Crystal; Space group; System; Method; Remark; Result
tetragonal Ba3Sc2O7; I4/mmm, tetragonal; -; r²SCAN; the magnetic order is undecided; magnetic moment 0.17 μB/atom
tetragonal NdCrO4; I41/amd, tetragonal; -; HSE06; 4f levels left out; calculated band gap 2.26 eV
hexagonal Cr3GaC2; P63/mmc, hexagonal; -; PBEsol; -; E_form -0.12 eV atom⁻¹
triclinic Bi3RuTa12O36; P1, triclinic; -; r²SCAN; -; E_form -2.71 eV atom⁻¹
orthorhombic Y2AgS; Cmcm, orthorhombic; -; r2SCAN+rVV10; -; "G 33 GPa; E 88 GPa"
monoclinic Nb2Te3; C2/m, monoclinic; -; r2SCAN+rVV10, for its lowest face; -; "γs 0.25 J m-2; WF 4.73 eV"
monoclinic IrBi2; P21/c, monoclinic; -; r2SCAN+rVV10; -; E_form -0.06 eV atom⁻¹
orthorhombic TaWB; Cmcm, orthorhombic; -; r²SCAN; -; bulk elastic modulus 295 GPa
Pd5B2; C2/c; (100) surface; r²SCAN; -; work function 4.54 eV
tetragonal Rb2US4; I4/mmm, tetragonal; F in an interstitial position; the study of a defect (r2SCAN+rVV10, against HSE06's band edges); -; "formation energy of the defect with the Fermi level at mid-gap, under growth conditions that favour it 0.86 eV; ΔEf of the interstitial (EF at mid-gap, μ of the pure element) -2.98 eV"
GdMg2Co; Cmcm; -; r²SCAN; -; "mass per unit volume 5.13 g cm⁻³; energy above the convex hull of competing phases 99 meV/atom; atomisation energy per atom 3.05 eV atom⁻¹; Fermi-level density of states 0.69 per eV per atom"
monoclinic BiScO4; P2/c, monoclinic; -; a symmetry test for polarity (on r2SCAN's structure); -; ideal switching field 0 MV/cm
monoclinic Sr3P2; C2/m, monoclinic; -; r2SCAN+rVV10; -; bulk elastic modulus 37 GPa
orthorhombic K2PtTe2; Immm, orthorhombic; -; r²SCAN; another defect is cheaper; lowest energy change on exchanging the positions of two dissimilar atoms 2.68 eV
YPd2Cu2Ag; Imm2; -; r²SCAN; -; E_form -0.49 eV atom⁻¹
triclinic SrWN3; P1, triclinic; -; r2SCAN+rVV10; -; bulk elastic modulus 116 GPa
tetragonal Ca2MgIn8 (113) surface; P4/mmm, tetragonal; -; r²SCAN; -; Ead (intact H2, r2SCAN) -0.09 eV
Lu2Mo3O12; C2/c; -; r²SCAN; -; "mass per unit volume 6.29 g cm⁻³; energy above the convex hull of competing phases 8 meV/atom; atomisation energy per atom 6.20 eV atom⁻¹"
tetragonal BaMn4O8; I4/m, tetragonal; -; r²SCAN; -; magnetic moment 0.00 μB/atom
Sc2Mn3Ir; C2/m; (201) surface; r²SCAN; -; surface energy 1.88 J m-2
tetragonal PbGd2O2; I4/mmm, tetragonal; -; r²SCAN; -; magnetic moment 0.00 μB/atom
rhombohedral BaGdO3; R-3c, rhombohedral; -; r2SCAN+rVV10; -; "maximum on-site magnetic moment 6.62 μB; saturation magnetisation μ_0M_s 0.85 T; magnitude of the spin polarization at the Fermi level 100 %; FM stabilisation energy against the most favourable competing order 65 meV per magnetic atom"
orthorhombic NdAuAl; Pnma, orthorhombic; -; r²SCAN; -; average formation energy E_f for a vacancy set 1.41 eV
trigonal Li2CaO2 (10-11) surface; P-3m1, trigonal; -; r²SCAN; -; surface energy 0.69 J m-2